Computed values

clean TiN(100) surface after addition of 1.4 Cl/nm², recoil ejection of TiCl from the surface, center-of-mass impulse on TiCl along the outward normal, with its Ti atom 2.35 Å below the highest atom and 5 Ti-N bonds to the substrate, cell area 0.71 nm², T = 0 K by r2SCAN molecular dynamics (remark: not checked against measurements) -> outward kinetic energy left to the TiCl once it has escaped (estimated after a recoil of 8.739 eV) 0.16 eV, outward kinetic energy left to the TiCl once it has escaped (estimated after a recoil of 9.398 eV) 0.79 eV, outward kinetic energy left to the TiCl once it has escaped (estimated after a recoil of 11.87 eV) 3.03 eV